First-principles data

According to ωB97M-V//ωB97X-D3(BJ), gaseous Ni(CO)2(NCMe) (name: (acetonitrile)dicarbonylnickel) has a Ni 3d share of the orbital emptied by vertical ionization of 84 %, a N 2p share of the orbital emptied by vertical ionization of 7 % and a root-mean-square radius of the orbital emptied by vertical ionization of 1.0 Å.